{"formula": "bare Ru(0001) versus amorphous HfO2 with 6.7 OH per nm²", "case": "initial uptake of tricarbonyl(trimethylenemethane)ruthenium after the inhibitor acetic acid (100 Pa; a layer with a one-molecule gap in each cell wherever it stays), precursor at 10 Pa", "xc": "transition-state theory on r2SCAN+rVV10 (no better than guessing on published processes)", "remark": "this method missed its lab check on sticking probabilities; first steps on ideal surfaces, not a film's selectivity; one patch of a glass that a learned potential made; the limits are for a further step that takes 1 s or no time; this approach missed its lab check on selectivity; uptake on HfO2 may be too high; uptake on Ru(0001) is rough", "lower limit of log10 of the uptake-rate ratio Ru(0001)/HfO₂ at 150 °C": -5.1, "lower limit of log10 of the uptake-rate ratio Ru(0001)/HfO₂ at 250 °C": -4.0, "lower limit of log10 of the uptake-rate ratio Ru(0001)/HfO₂ at 350 °C": -3.3, "maximum log10 ratio of uptake rates, Ru(0001) over HfO₂, at 150 °C (upper bound)": -2.3, "maximum log10 ratio of uptake rates, Ru(0001) over HfO₂, at 250 °C (upper bound)": -2.0, "maximum log10 ratio of uptake rates, Ru(0001) over HfO₂, at 350 °C (upper bound)": -1.8}